Simulation summary

Formula; Symmetry; System; Method; Calculated VBM–CBM gap [eV]
ordered SeBr₁.₅Cl₀.₅; R3, No. 146; -; hybrid DFT (HSE06); 2.7
AlCaSr₂O₄F; Fmmm, No. 69; -; hybrid DFT (HSE06); 6.1
GaMnLi₄Sb₃; Pmmn, No. 59; -; r²SCAN+rVV10; 0.4
LiFeTiO4; Imma; -; r²SCAN+rVV10; 1.3
FeVTe; F-43m; -; DFT (PBEsol); 0.0
Re₂Hf₆C₇; P3̄m1, No. 164; no spin; DFT (r2SCAN); 0.0
CdLiCl₃; R3̄m, No. 166; -; vdW-DF3-opt2; 2.7
Li3Fe2MoO6; C2/m; -; DFT (r2SCAN); 0.5
Ni₂AgF₆; P2₁/c, No. 14; -; r²SCAN+rVV10; 0.2
MgGaSe2Br; P63mc; -; DD-r²SCANH with spin-orbit coupling; 2.5
defect chalcopyrite Al₂CdTe₄; -; -; hybrid DFT (HSE06); 2.6
Sc3PS2Br2; Immm; -; hybrid DFT (HSE06); 1.4
CaLaAl2; Fm-3m; -; DFT (r2SCAN); 0.0
Sr2La2O5; Cmcm; -; DFT (r2SCAN); 3.2
In₃Tl₃Se₂S₄; R3̄m, No. 166; -; hybrid DFT (HSE06); 0.9
NiCr2S4; C2/m; -; hybrid DFT (HSE06); 1.1